First-principles data

| Formula | Symmetry | System | Method | Remark | Result | expt. |
|---|---|---|---|---|---|---|
| W2Mo2S3Se5 | P3m1 | - | GFN1-xTB (tight binding) | doubtful | hole mass (harmonic mean over directions) 0.889 m_e | - |
| rutile magnesium fluoride | P4$_2$/mnm, #136 | - | DFT-PBEsol | - | mean electronic relative permittivity 2.031; long-wavelength refractive index (mean over directions) 1.425; birefringence (extraordinary less ordinary index) 0.014 | electronic permittivity 1.9 (rutile), refractive index 1.378 (rutile), size of the birefringence 0.012 (single crystal, green light, optically positive) |
| O1-nickel dioxide | P$\bar{3}$m1, #164 | - | DFT (LDA) | - | volume 9 Å³/atom | - |
| Hg4TeSeS2 | #8 | - | SevenNet-l3i5 (machine-learned potential) | - | volume 30 Å³/atom | - |
| HfSiC$_2$ | P3m1, #156 | - | PET-OMAD-S (machine-learned potential) | without LO-TO splitting | highest zone-center phonon 823 cm-1 | - |
| ordered In$_{0.625}$Ga$_{0.375}$ | Pmmm, #47 | - | DFT-PBEsol | - | longest distance from Ga to its first shell of neighbours 3.459 Å | - |
| ilmenite sodium niobate | - | - | DFT-r2SCAN | - | energy relative to the Cmcm structure -5.35 meV/atom | - |
| MgCu7S6Se2 | P3m1 | - | DFT-r2SCAN | - | density 4.582 g/cm³; mean distance to the nearest neighbour 2.263 Å; lattice constant a 3.731 Å; lattice constant c 24.63 Å; mean distance from the Cu site to its 4 nearest neighbours 2.283 Å | - |
| AlBN$_2$ | P$\bar{4}$m2, #115 | +1% biaxial strain in the (110) plane | DFT-PBEsol | - | lattice constant a 2.796 Å; lattice constant c 4.167 Å; density 3.354 g/cm³; mean distance to the nearest neighbour 1.698 Å; shortest distance from B to its first shell of neighbours 1.648 Å; longest distance from B to its first shell of neighbours 1.648 Å | - |
| Pd$_2$Co$_3$ | R$\bar{3}$m, #166 | - | DFT-PBEsol | - | formation energy 0.1 eV/atom | - |
| zinc-blende SiGe | F-43m | +3.6% biaxial strain in the (110) plane | GW (G₀W₀@PBEsol) | - | calculated band gap 0.7 eV | Si0.5Ge0.5 (alloy, amorphous): optical gap 1.43 eV (film, hydrogenated a-Si,Ge:H, about 50 at.% Ge, magnetron sputtered, Tauc plot) |
| TaW$_4$Ti$_3$ | Cmmm, #65 | - | WC | - | calculated band gap 0.0 eV | - |
| SrZn$_2$Ge$_2$ | I4/mmm, #139 | at 0.5 GPa | DFT-PBE | - | density of states within about 0.2 eV of the Fermi level 0.239 states/eV per atom | - |
| VMoS$_2$Se$_2$ | P$\bar{6}$m2, #187 | at 4.5 GPa | r2SCAN+rVV10 | - | magnetic moment 0.2 μB/atom | - |
| CuInS$_2$ (copper indium sulfide) | P6$_3$/mmc, #194 | - | SevenNet-0 (machine-learned potential) | - | lowest optical phonon at the zone centre (negative if imaginary) 15.42 cm⁻¹ | - |
| Ge$_6$SeTe$_5$ | Cm, #8 | -2% biaxial strain in the (001) plane | PET-OMat-S (machine-learned potential) | - | volume 27 Å³/atom | - |